{"compound": "Ni13Pd3", "space_group": "P-6m2, hexagonal", "system": "at a pressure of 10 GPa", "method": "HSE06", "calculated band-gap energy [eV]": 0.00}
{"compound": "SrHg2InBi", "space_group": "C2/m", "system": "+1% biaxial strain in the (010) plane", "method": "BEEF-vdW", "calculated band-gap energy [eV]": 0.00}
{"compound": "C7H6N4O", "space_group": "P-1, triclinic", "method": "MVS", "calculated band-gap energy [eV]": 2.33}
{"compound": "Ni3Co2Rh2Ir", "space_group": "Fmmm, orthorhombic", "method": "r2SCAN", "calculated band-gap energy [eV]": 0.00}
{"compound": "FeCdC2O6", "space_group": "R-3, rhombohedral", "system": "opposite spins on successive (10-10) layers", "method": "HSE06", "calculated band-gap energy [eV]": 3.39}
{"compound": "NbTiSb", "space_group": "I4/mmm, tetragonal", "method": "WC", "calculated band-gap energy [eV]": 0.00}
{"compound": "Hf4InGa", "space_group": "C2/m", "method": "TM", "calculated band-gap energy [eV]": 0.00}
{"compound": "In3P2Sb", "space_group": "I4/mmm, tetragonal", "system": "at a pressure of 1 GPa", "method": "r2SCAN", "calculated band-gap energy [eV]": 0.00}
{"compound": "Ru2As3Bi", "space_group": "Pm, monoclinic", "method": "HSE06", "calculated band-gap energy [eV]": 0.45}
{"compound": "Sm2FeGe4", "space_group": "Amm2", "method": "HSE06", "calculated band-gap energy [eV]": 0.00}
{"compound": "Y2NiPdAs2", "space_group": "Pmc21", "system": "+1.6% uniaxial strain along [010]", "method": "HSE06", "calculated band-gap energy [eV]": 0.00}
{"compound": "Au4MgAs2", "space_group": "P42/mnm, tetragonal", "system": "at the lattice parameters of MgAu4P2", "method": "PBEsol", "calculated band-gap energy [eV]": 0.00}
{"compound": "Co2CrV5Mo4", "space_group": "C2/m, monoclinic", "method": "mBEEF", "calculated band-gap energy [eV]": 0.00}
{"compound": "Ru3Ta", "space_group": "Pmm2, orthorhombic", "system": "at the lattice parameters of CrRu3", "method": "revTPSS", "calculated band-gap energy [eV]": 0.00}
{"compound": "Pt2Zr2Se5Te3", "space_group": "P3m1, trigonal", "system": "under biaxial strain of +1.2% in the (0001) plane", "method": "rev-vdW-DF2", "calculated band-gap energy [eV]": 0.00}
{"compound": "Mo2As3", "space_group": "C2/m, monoclinic", "system": "under biaxial strain of -1.6% in the (001) plane", "method": "LDA", "calculated band-gap energy [eV]": 0.00}
{"compound": "LiAgAl2Sn2Se8", "space_group": "Imm2", "system": "+0.5% uniaxial strain along [001]", "method": "HSE12s", "calculated band-gap energy [eV]": 0.82}
{"compound": "Si6C5Sn", "space_group": "P3m1, trigonal", "system": "at a pressure of 1.5 GPa", "method": "LDA+SOC", "calculated band-gap energy [eV]": 0.00}
{"compound": "Pt2Co2GeSi3", "space_group": "Pm", "method": "r2SCAN", "calculated band-gap energy [eV]": 0.00}
{"compound": "Pb2Sn2GeSTe4", "space_group": "Imm2, orthorhombic", "system": "ε_biax = +1% in the (001) plane, all other strains zero", "method": "HSE06@PBE", "calculated band-gap energy [eV]": 0.89}
{"compound": "SnP2O6F2", "space_group": "P-3", "method": "HSE06+D3(BJ)", "calculated band-gap energy [eV]": 6.63}
{"compound": "CaSc2O4", "space_group": "Pnma", "method": "r2SCAN", "calculated band-gap energy [eV]": 4.02}
{"compound": "Al2ScN3", "space_group": "Amm2, orthorhombic", "method": "AM05", "calculated band-gap energy [eV]": 1.91}
{"compound": "Y3AsOS2", "space_group": "C2/m", "method": "HSE06", "calculated band-gap energy [eV]": 0.33}